When a neutral Ge atom on Si's site in clean Si(001)-(2×1) surface with P as the topmost atomic layer (slab model with a 2.36 nm² lateral cell) is calculated with r²SCAN+rVV10, the mean length of the Ge atom's bonds to the host (in the ninth atomic layer) is 2.39 Å. When a neutral Ge atom on Si's site in hydrogen-passivated silicon (001) 2×1 surface at +3.0% strain parallel to the surface (slab model with a 2.51 nm² lateral cell) is calculated with r²SCAN+rVV10, the average germanium–host bond length in the first atomic layer of the surface is 2.44 Å, the avg. Ge-host bond length (Ge in atomic layer 2) is 2.43 Å, the mean length of the Ge atom's bonds to the host (in the third atomic layer (between the dimer rows)) is 2.46 Å, the mean length of the Ge atom's bonds to the host (in the third atomic layer (under a dimer row)) is 2.41 Å, the mean length of the Ge atom's bonds to the host (in the fourth atomic layer (between the dimer rows)) is 2.44 Å and the mean length of the Ge atom's bonds to the host (in the fourth atomic layer (under a dimer row)) is 2.40 Å.